When the (100) facet of HgSnAs2 (mercury tin arsenide) (space group I-42d, tetragonal) is calculated with r2SCAN+rVV10, the surface energy is 0.7 J/m2. We ran r²SCAN on intermetallic Fe6Co2Rh3Ga (space group P2/m, monoclinic) and found that its volume is 13 Å³/atom. We ran r²SCAN on intermetallic MgCu2Ag (space group P3, trigonal) and found that its volume is 15 Å³/atom. We ran r²SCAN on FeAl2Ge (iron aluminum germanide) (space group P21/c, monoclinic) and found that its calculated band gap is 0.3 eV.